| Compound | Space group | Case | Method | Remark | γ_surf [J m-2] |
|---|---|---|---|---|---|
| monoclinic wolframite-type cupric tungstate | P2/c, monoclinic | (0 0 1)-oriented surface, t_film = 7.5 Å | MACE-MPA-0 (machine-learned potential) | not the ground state | 0.75 |
| CaZnGa3 | I-4m2, tetragonal | (1 0 0)-oriented surface, t_film = 6.2 Å | LDA | doubtful: it includes the strain energy of another functional's geometry | 1.10 |
| NiSiSe | Pca2_1, orthorhombic | (1 0 0)-oriented surface, t_film = 8.5 Å | r2SCAN+rVV10 | - | 1.04 |
| FrGaS2 | C2/c, monoclinic | (1 0 0)-oriented surface, t_film = 10.3 Å | PET-MAD-S 1.6+D3(BJ) (machine-learned potential) | - | 0.29 |
| ordered Sb2Se0.5Te2.5 | Imm2, orthorhombic | (1 0 0)-oriented surface, t_film = 8.7 Å | r2SCAN+D4 | doubtful: it includes the strain energy of another functional's geometry | 0.18 |
| SrMnPdAs2 | I-4m2, tetragonal | (1 0 0)-oriented surface, t_film = 6.2 Å | MACE-MPA-0 (machine-learned potential) | - | 0.80 |
| Cd4HgO5 | C2/m | (100) surface, 4.8 Å film | r2SCAN | - | 1.42 |
| CaMg3Cu3 | P6_3/m, hexagonal | (0001)-oriented surface, t_film = 4.2 Å | HSE03 | doubtful: it includes the strain energy of another functional's geometry | 0.84 |
| HfZrCSi | P4/mmm, tetragonal | (1 1 0)-oriented surface, t_film = 7.5 Å | SevenNet-0 (machine-learned potential) | - | 0.99 |
| CdHg3S2Te2 | R3m, rhombohedral | (11-20)-oriented surface, t_film = 6.6 Å | MACE-MPA-0+D3(BJ) (machine-learned potential) | - | 0.28 |
| Nb11W | Immm | (001) surface, 9.8 Å film | PET-OMat-S (machine-learned potential) | - | 2.23 |
| Ni2AuSn2 | P3m1 | (11-20) surface, 8.5 Å film | r2SCAN | - | 1.03 |